{"compound": "MgCdZn3Se5", "space_group": "R3m", "system": "lattice parameters set to MgCdZn3S5 values", "method": "PBEsol", "direction-averaged optical dielectric constant": 6.761, "directionally averaged long-wavelength refractive index": 2.600}
{"compound": "KZn2AlO4", "space_group": "I-42m", "method": "EV93", "direction-averaged optical dielectric constant": 3.533, "directionally averaged long-wavelength refractive index": 1.880, "Δn (ne − no)": -0.086}